Computed values

r²SCAN+rVV10 gives Cs4BiSbCl12 (I41/amd) a formation energy of -1.7 eV/atom.
r²SCAN gives tetragonal Ti₂TaGe₂ (P4/mbm) a second-order elastic constant C11 of 317 GPa, a second-order elastic constant C12 of 111 GPa, a second-order elastic constant C13 of 107 GPa, a second-order elastic constant C33 of 213 GPa, a second-order elastic constant C44 of 111 GPa and a second-order elastic constant C66 of 102 GPa.
r²SCAN+U predicts that rhombohedral NiMn₅(PO₄)₆ (R3) has a second-order elastic constant C11 of 174 GPa, a second-order elastic constant C12 of 34.4 GPa, a second-order elastic constant C13 of 73.9 GPa, a second-order elastic constant C33 of 216 GPa, a second-order elastic constant C44 of 62.5 GPa and a second-order elastic constant C14 of -2.9 GPa.
r²SCAN gives Sr2Rh3O8 (C2/m) a density of states effective mass for electrons of 7.5 m_0, an effective conduction band density of states (300 K) of 5.1e+20 cm^-3, a CB1–CB2 separation within the CBM spin channel of 0.05 eV, a hole effective mass of 3.9 m_0, a valence-band density-of-states effective mass of 5.5 m_0 and a hole effective density of states (Nv) at 300 K of 3.3e+20 cm^-3.
r²SCAN gives BaCu3O4 (Cmmm) an incompressibility of 88 GPa.
HSE06 predicts that Ba2VSe4 (P21/m) has a calculated E_gap of 1.3 eV.
r²SCAN predicts that tetragonal BaSrW₂O₈ (I4̄m2) has a CBM effective mass of 1.10 m_0.
r²SCAN gives monoclinic CaPO₃ (P2₁/c) a hole mass 27° off [101] of 0.84 m_0, a hole mass along the b-axis of 4.5 m_0 and a hole mass 7° off [101̄] of 40 m_0.